Simulation summary

r²SCAN+U+rVV10 predicts that CuAuF5 (C2/c) has a magnitude of e²qQ/h at the Au site of 351 MHz and a highest Au NQR frequency of 178 MHz.
r2SCAN meta-GGA gives Mn4P6N12S (I-43m) (at T = 300 K) a phonon frequency below which 50% of the heat is carried for a grain size of 100 nm of 98 cm⁻¹ and a phonon frequency below which 90% of the heat is carried for a grain size of 100 nm of 414 cm⁻¹.
r²SCAN with spin–orbit coupling gives electrons in HfSiTe (P4/nmm) (remark: The undoped crystal's own electrons and holes change the coefficient by 10 μV/K or more up to 10²¹ per cm³ at 300 K, up to 10²¹ at 600 K and up to 10²¹ at 900 K, and the second set's often at heavier doping and lower temperature too. Those values hang on the overlap, and on giving electrons and holes the same relaxation time. r2SCAN can close a real gap. HSE06 gives these bands no gap) a Seebeck coefficient α for a doping density of 1e+21/cm³ at 900 K of -1 μV/K.
r²SCAN with spin–orbit coupling gives NaLiCr2Se4 (Imma) a MCA constant of 0.0034 MJ/m³ and a magnetic anisotropy energy (MAE) of 0.0016 meV per magnetic atom.
r²SCAN with HSE06 band edges gives cobalt incorporated on the magnesium sublattice (Co_Mg) in double perovskite barium magnesium tungstate (remark: further charges may be stable) a classical barrier for nonradiative electron capture in the +1 charge state of 0.62 eV.
HSE06 with spin–orbit coupling gives electrons in BiTe (P-3m1) a maximum power factor divided by relaxation time at 300 K of 7.8 ×10¹⁰ W/(m K² s) and a maximum power factor divided by relaxation time at 600 K of 19 ×10¹⁰ W/(m K² s).
r2SCAN meta-GGA predicts that AgIn8 (I4/mmm) has a ΔE_hull of 55 meV per atom.
r²SCAN with HSE06 band edges predicts that iridium incorporated on the tantalum sublattice (Ir_Ta) in B-tantalum pentoxide (at the chemical potential limit most favorable to the defect) has a formation energy at the VBM for charge state +1 of -0.27 eV.
r²SCAN with HSE06 band edges predicts that AlGaSb2 (001) with a HfGe overlayer (remark: this method failed its lab check) has an n-type Schottky barrier of 0.44 eV and a p-type Schottky barrier of 0.41 eV.
r2SCAN meta-GGA gives Sr5Sn2As (I4/mcm) a mean Bader basin volume V_Bader of Sr of 23.9 Å^3, a mean Bader basin volume V_Bader of Sn of 50.2 Å^3 and a mean Bader basin volume V_Bader of As of 55.5 Å^3.
r²SCAN+rVV10 gives a film of TaB2 (0001) [P6/mmm] on Pb2ZrTiO6 (100) [I4mm] [perovskite (110)] a dipole-induced potential shift at the interface of 1.87 eV.
r²SCAN with spin–orbit coupling gives Ba2SrGa2As4 (C2/m) (remark: The undoped crystal's own electrons and holes change the coefficient by 10 μV/K or more up to 10¹⁸ per cm³ at 300 K, up to 10¹⁹ at 600 K and up to 10²⁰ at 900 K, and the second set's often at heavier doping and lower temperature too. Those values hang on the gap, and on giving electrons and holes the same relaxation time. r2SCAN usually makes a gap too narrow. HSE06 gives these bands a gap of 0.44 eV) a Seebeck coefficient α (undoped, direction of maximum σ, T = 300 K) of -375 μV/K, an intrinsic Seebeck coefficient along the second most conductive axis at 300 K of 243 μV/K and an intrinsic Seebeck coefficient along the second most conductive axis at 600 K of 234 μV/K.
r2SCAN meta-GGA gives manganese selenide (P63mc) a one-dimensional r.m.s. amplitude of vibration of manganese atoms at 0 K of 0.053 Å and a one-dimensional r.m.s. amplitude of vibration of selenium atoms at 0 K of 0.047 Å.
r²SCAN+rVV10 with HSE06 band edges gives antimony incorporated on the tin sublattice (Sb_Sn) in SnGe7Te8 (R3m) (at the chemical potential limit most favorable to the defect) a formation energy at the VBM for charge state +1 of 0.26 eV.
r2SCAN meta-GGA predicts that Pt2CuAu (R-3m) has an EFG tensor eigenvalue Vzz for Pt of -3.32 ×10²¹ V/m² and an asymmetry parameter of the electric field gradient at Pt of 0.00.
r2SCAN meta-GGA predicts that Ba2Pt4GaSn3 (P-4m2) has an asymmetry parameter of the electric field gradient at Ba of 0.10.
r²SCAN with HSE06 band edges gives interstitial Sc in Sc2WO6 (P42/mnm) (in the growth that favours it most) (remark: further charges may be stable) an E_form (EF at midgap) of 0.29 eV.
r2SCAN meta-GGA gives LiGd4AuO8 (Cmmm) a magnitude of e²qQ/h at the Au site of 360 MHz and a highest Au NQR frequency of 180 MHz.
r2SCAN meta-GGA predicts that the 193Ir Mössbauer spectrum of NaIr2Ga2 (P4/mbm) has a QS(Ir) of -5.90 mm/s, an EFG tensor eigenvalue Vzz for Ir of -37.0 ×10²¹ V/m² and an asymmetry parameter of the electric field gradient at Ir of 0.46.
r²SCAN with HSE06 band edges gives interstitial yttrium (Y_i) in Y3AlO6 (Cmc21) a number of singly occupied orbitals in the -1 charge state of 2.
r²SCAN with spin–orbit coupling gives Zr3Co2Zn (P4/mmm) a MCA constant of 0.071 MJ/m³ and a magnetic anisotropy energy (MAE) of 0.023 meV per magnetic atom.
HSE06 with spin–orbit coupling predicts that free holes in thallium aluminum molybdate (P-3m1) has a maximum power factor divided by relaxation time at 300 K of 15 ×10¹⁰ W/(m K² s) and a maximum power factor divided by relaxation time at 600 K of 21 ×10¹⁰ W/(m K² s).
r2SCAN meta-GGA gives Mg2PdAu2 (C2/m) an EFG tensor eigenvalue Vzz for Au of -5.32 ×10²¹ V/m², an asymmetry parameter of the electric field gradient at Au of 0.05, a magnitude of e²qQ/h at the Au site of 70.4 MHz and a highest Au NQR frequency of 35.2 MHz.
r2SCAN meta-GGA predicts that the 193Ir Mössbauer parameters of Mg7IrPt2 (P3m1) has a QS(Ir) of 0.25 mm/s, an EFG tensor eigenvalue Vzz for Ir of 1.59 ×10²¹ V/m² and an asymmetry parameter of the electric field gradient at Ir of 0.00.
r2SCAN meta-GGA gives PuNi (Cmcm) a width of the photon-energy range with hyperbolic dispersion of 0.00 eV.
HSE06 hybrid DFT gives a zinc–silicon defect pair (Zn_Ga–Si_As) in cubic gallium arsenide a pairing energy (positive = bound) for EF at the VBM of 0.13 eV, a pairing energy (positive = bound) for EF at midgap of -0.60 eV, a pairing energy (positive = bound) for EF at the CBM of -0.60 eV and a pairing energy (positive = bound) for neutral pair from neutral constituents of 0.13 eV.
r²SCAN with spin–orbit coupling gives Ti6FeNi (I4/mmm) a MCA constant of -0.016 MJ/m³ and a magnetic anisotropy energy (MAE) of -0.012 meV per magnetic atom.
r²SCAN+rVV10 predicts that Sn2PO4 (C2) has a luminous transmittance of a 10 nm thick film of 77 %.
r²SCAN+U predicts that MnRh2IrO8 (Cmmm) has an EFG tensor eigenvalue Vzz for Ir of -19.8 ×10²¹ V/m², an asymmetry parameter of the electric field gradient at Ir of 0.68, a magnitude of e²qQ/h at the Ir site of 390 MHz and a highest Ir NQR frequency of 210 MHz.
r²SCAN+rVV10 gives Sb (0001) in contact with LiTaO3 (11−20) (remark: this method failed a lab check: a work of adhesion's change between two substrates) a work of interfacial separation per unit area of 0.22 J m⁻² and an interfacial work of adhesion (bounded above by 2γ of the metal) of 0.22 J m⁻².
r²SCAN with spin–orbit coupling predicts that La2Fe2Ni15 (R-3m) has a MCA constant of 0.14 MJ/m³, a magnetic anisotropy energy (MAE) of 0.013 meV per magnetic atom, a magnetic anisotropy field HK of 0.57 T, a κ (magnetic hardness) of 0.67 and a theoretical maximum energy product of 79 kJ/m³.
r2SCAN meta-GGA predicts that UIr3 (Pm-3m) has an EFG tensor eigenvalue Vzz for Ir of -8.61 ×10²¹ V/m², an asymmetry parameter of the electric field gradient at Ir of 0.00, a magnitude of e²qQ/h at the Ir site of 170 MHz and a highest Ir NQR frequency of 85.0 MHz.